Relaxed structures from a DFT study of Si on In's site next to Si on In's site in In2O3 (Ia-3)

They can include metastable forms, forms that only their symmetry keeps from distorting, and reference structures, such as a clean host or a free molecule. Many lattices were held, and may come from another functional. Learned potentials proposed many of the starting structures, and made any amorphous part.

A supercell with the defect (30 In, 48 O and 2 Si atoms, charge +2), relaxed in r2SCAN:
80
Lattice="0 10.157 0 0 0 -10.157 -10.157 0 0" pbc="T T T"
In -2.555 7.255 -10.155
In -5.073 0.003 -10.115
In -0.024 5.021 -10.149
In -7.679 7.923 -10.146
O -3.648 3.746 -9.189
O -8.751 6.357 -9.166
O -1.508 8.805 -9.155
O -6.546 1.344 -9.118
O -0.979 1.381 -8.89
O -9.154 3.583 -8.84
O -6.41 4.108 -8.773
O -4.123 6.514 -8.816
O -6.093 8.761 -8.823
O -8.864 9.156 -8.758
O -3.792 1.003 -8.658
O -1.337 6.029 -8.723
In -5.119 2.577 -7.936
In -0.029 7.603 -7.948
In -7.394 0.003 -7.615
In -2.205 0.005 -7.581
In -7.92 5.089 -7.646
In -2.871 5.081 -7.621
In -0.021 2.503 -7.323
In -5.065 7.651 -7.286
O -8.968 0.908 -6.661
O -1.28 4.103 -6.512
O -6.402 6.085 -6.496
O -3.806 9.244 -6.458
O -4.118 3.631 -6.419
O -9.153 6.501 -6.38
O -0.929 8.75 -6.379
O -6.487 1.728 -6.064
O -3.631 6.428 -6.053
O -1.432 1.345 -6.017
O -8.532 3.673 -6.05
O -6.571 8.886 -6.033
Si -7.646 2.572 -5.141
In -2.548 2.87 -5.083
In -5.062 5.079 -5.105
In -0.012 5.118 -5.077
In -2.516 7.992 -5.086
In -5.191 0.017 -4.999
In -10.026 0.102 -5.049
In -7.584 7.31 -5.039
O -8.816 1.88 -4.178
O -6.665 3.584 -4.194
O -3.735 1.338 -4.12
O -1.419 6.448 -4.08
O -0.955 3.651 -3.771
O -3.783 4.087 -3.666
O -6.046 6.432 -3.739
O -4.096 8.728 -3.725
O -8.41 9.231 -3.672
O -1.229 9.251 -3.68
O -8.81 6.171 -3.643
O -6.395 0.806 -3.345
In -5.096 2.508 -2.862
In -0.03 7.651 -2.793
In -2.867 0.005 -2.552
In -2.201 5.048 -2.534
In -7.3 5.087 -2.528
Si -7.581 10.155 -2.515
In -10.025 2.487 -2.365
In -5.074 7.596 -2.205
O -1.222 0.983 -1.528
O -8.42 1.074 -1.508
O -6.601 9.228 -1.501
O -6.047 3.673 -1.389
O -8.797 4.004 -1.441
O -3.748 6.037 -1.44
O -4.072 1.409 -1.309
O -1.004 6.441 -1.324
O -9.296 8.572 -1.198
O -1.378 3.683 -1.023
O -6.504 6.447 -0.98
O -3.715 8.82 -0.973
In -7.584 2.842 -0.052
In -0.062 10.053 -0.06
In -2.517 2.215 -0.008
In -5.064 5.089 -0.008

A supercell with the defect (30 In, 48 O and 2 Si atoms, charge +2), relaxed in HSE06:
80
Lattice="0 10.157 0 0 0 -10.157 -10.157 0 0" pbc="T T T"
In -2.556 7.257 -10.154
In -7.686 7.931 -10.154
In -5.07 0.008 -10.108
In -0.022 5.026 -10.144
O -3.642 3.754 -9.184
O -8.747 6.359 -9.159
O -6.547 1.351 -9.115
O -1.518 8.803 -9.145
O -0.994 1.375 -8.887
O -9.149 3.582 -8.841
O -6.403 4.11 -8.781
O -4.115 6.517 -8.818
O -6.096 8.77 -8.824
O -8.868 9.15 -8.762
O -1.331 6.038 -8.718
O -3.798 1.01 -8.65
In -5.112 2.587 -7.943
In -0.026 7.604 -7.942
In -7.4 0.004 -7.617
In -2.214 0.005 -7.574
In -7.916 5.085 -7.648
In -2.862 5.082 -7.621
In -0.018 2.495 -7.326
In -5.063 7.653 -7.291
O -8.983 0.892 -6.668
O -1.275 4.092 -6.51
O -6.391 6.084 -6.501
O -4.112 3.63 -6.42
O -9.146 6.491 -6.379
O -0.939 8.746 -6.379
O -3.81 9.234 -6.45
O -6.498 1.723 -6.065
O -8.524 3.671 -6.059
O -3.624 6.425 -6.062
O -1.438 1.344 -6.019
O -6.575 8.882 -6.034
In -10.032 0.103 -5.052
Si -7.644 2.573 -5.142
In -2.548 2.865 -5.081
In -5.051 5.079 -5.108
In -0.017 5.118 -5.076
In -7.574 7.291 -5.051
In -2.513 7.986 -5.084
In -5.192 0.004 -4.989
O -8.82 1.886 -4.187
O -6.662 3.581 -4.196
O -3.74 1.334 -4.11
O -1.415 6.445 -4.074
O -0.956 3.651 -3.767
O -3.779 4.08 -3.668
O -6.046 6.421 -3.743
O -4.087 8.722 -3.722
O -8.418 9.242 -3.67
O -1.23 9.247 -3.682
O -8.807 6.179 -3.646
O -6.386 0.801 -3.344
In -5.096 2.505 -2.858
In -0.031 7.649 -2.79
In -2.866 0.007 -2.55
Si -7.584 0.003 -2.521
In -2.199 5.046 -2.529
In -7.297 5.09 -2.529
In -10.018 2.492 -2.363
In -5.074 7.597 -2.207
O -1.22 0.989 -1.526
O -8.416 1.082 -1.524
O -6.61 9.227 -1.507
O -6.045 3.68 -1.393
O -8.791 4.006 -1.439
O -3.748 6.044 -1.441
O -4.064 1.41 -1.301
O -1.013 6.437 -1.321
O -9.315 8.571 -1.19
O -1.371 3.689 -1.018
O -6.503 6.454 -0.987
O -3.724 8.823 -0.977
In -0.085 10.041 -0.052
In -2.513 2.222 -0.008
In -7.575 2.854 -0.049
In -5.059 5.097 -0.01

A supercell with the defect (30 In, 48 O and 2 Si atoms, charge +2), relaxed in PBEsol:
80
Lattice="0 10.157 0 0 0 -10.157 -10.157 0 0" pbc="T T T"
In -0.023 5.038 -10.15
In -2.557 7.262 -10.152
In -5.071 0.008 -10.124
In -7.66 7.934 -10.127
O -3.653 3.748 -9.192
O -8.757 6.387 -9.157
O -1.487 8.809 -9.154
O -6.538 1.348 -9.13
O -0.961 1.386 -8.872
O -9.152 3.6 -8.844
O -6.414 4.105 -8.782
O -4.125 6.513 -8.82
O -6.087 8.773 -8.813
O -3.775 1.007 -8.672
O -1.337 6.043 -8.721
O -8.861 9.208 -8.712
In -5.114 2.575 -7.939
In -0.023 7.614 -7.939
In -7.36 0.03 -7.596
In -2.199 0.011 -7.584
In -7.924 5.088 -7.647
In -2.878 5.089 -7.622
In -0.028 2.538 -7.319
In -5.062 7.644 -7.279
O -8.784 1.107 -6.477
O -1.295 4.112 -6.505
O -6.407 6.079 -6.502
O -3.785 9.236 -6.457
O -4.105 3.633 -6.431
O -9.154 6.498 -6.383
O -0.891 8.793 -6.366
O -6.391 1.687 -6.105
O -8.568 3.679 -6.056
O -1.401 1.356 -6.028
O -3.642 6.426 -6.049
O -6.567 8.87 -6.036
Si -7.728 2.437 -5.233
In -2.553 2.871 -5.08
In -5.092 5.04 -5.118
In -0.011 5.116 -5.073
In -2.511 7.992 -5.085
In -5.187 0.004 -5.001
In -10.035 0.124 -5.015
In -7.588 7.298 -5.042
O -6.705 3.505 -4.249
O -3.735 1.329 -4.124
O -8.873 1.856 -4.112
O -1.412 6.458 -4.077
O -0.972 3.663 -3.766
O -3.801 4.076 -3.671
O -6.055 6.406 -3.747
O -4.101 8.72 -3.726
O -8.448 9.197 -3.686
O -1.246 9.253 -3.667
O -8.817 6.167 -3.643
O -6.441 0.774 -3.37
In -5.144 2.488 -2.9
In -0.018 7.662 -2.79
In -7.305 5.054 -2.56
In -2.881 0.005 -2.547
In -2.21 5.056 -2.541
Si -7.626 10.127 -2.497
In -10.042 2.503 -2.346
In -5.084 7.587 -2.21
O -1.239 0.993 -1.507
O -8.439 1.077 -1.474
O -6.594 9.219 -1.493
O -6.055 3.669 -1.407
O -8.803 4.014 -1.432
O -3.745 6.042 -1.44
O -4.088 1.411 -1.325
O -1 6.46 -1.323
O -9.238 8.627 -1.218
O -1.378 3.696 -1.021
O -6.511 6.44 -0.99
O -3.72 8.816 -0.975
In -7.583 2.845 -0.059
In -0.047 10.072 -0.057
In -2.521 2.216 -0.015
In -5.069 5.086 -0.02

A supercell with the defect (30 In, 48 O and 2 Si atoms, charge +2), relaxed in RPBE:
80
Lattice="0 10.157 0 0 0 -10.157 -10.157 0 0" pbc="T T T"
In -0.025 5.033 -10.151
In -2.558 7.261 -10.152
In -5.071 0.006 -10.125
In -7.658 7.93 -10.125
O -3.646 3.748 -9.192
O -8.752 6.379 -9.164
O -1.495 8.819 -9.163
O -6.551 1.335 -9.137
O -0.952 1.396 -8.881
O -9.155 3.585 -8.851
O -6.413 4.101 -8.77
O -4.133 6.522 -8.824
O -6.083 8.758 -8.819
O -3.783 1 -8.657
O -1.334 6.037 -8.711
O -8.87 9.212 -8.709
In -5.124 2.564 -7.929
In -0.027 7.614 -7.942
In -7.362 0.026 -7.6
In -2.193 0.011 -7.584
In -7.924 5.089 -7.647
In -2.883 5.086 -7.621
In -0.028 2.535 -7.317
In -5.063 7.644 -7.275
O -8.787 1.101 -6.488
O -1.289 4.118 -6.516
O -6.408 6.081 -6.507
O -3.792 9.246 -6.468
O -4.111 3.621 -6.422
O -9.157 6.515 -6.377
O -0.88 8.784 -6.358
O -6.387 1.708 -6.098
O -8.559 3.684 -6.05
O -1.406 1.348 -6.019
O -3.633 6.421 -6.042
O -6.581 8.881 -6.035
Si -7.719 2.452 -5.225
In -2.552 2.872 -5.08
In -5.097 5.042 -5.116
In -0.008 5.115 -5.073
In -2.511 7.995 -5.087
In -5.191 0.011 -5.008
In -10.022 0.119 -5.013
In -7.599 7.314 -5.032
O -6.708 3.52 -4.244
O -3.725 1.325 -4.131
O -8.857 1.861 -4.112
O -1.425 6.451 -4.081
O -0.968 3.65 -3.773
O -6.054 6.422 -3.75
O -3.807 4.082 -3.658
O -4.107 8.713 -3.735
O -8.429 9.193 -3.693
O -1.238 9.26 -3.66
O -8.824 6.159 -3.631
O -6.443 0.779 -3.366
In -5.14 2.49 -2.899
In -0.023 7.662 -2.792
In -2.88 0.005 -2.55
In -7.304 5.053 -2.56
In -2.211 5.054 -2.542
Si -7.618 10.122 -2.495
In -10.042 2.496 -2.352
In -5.085 7.588 -2.21
O -1.234 0.99 -1.524
O -8.429 1.068 -1.466
O -6.583 9.217 -1.501
O -6.053 3.657 -1.397
O -8.812 4.017 -1.444
O -3.752 6.037 -1.448
O -4.093 1.421 -1.32
O -0.996 6.47 -1.318
O -9.228 8.627 -1.228
O -1.39 3.697 -1.021
O -6.523 6.43 -0.985
O -3.706 8.822 -0.975
In -7.593 2.833 -0.065
In -0.036 10.081 -0.066
In -2.524 2.214 -0.012
In -5.072 5.08 -0.017
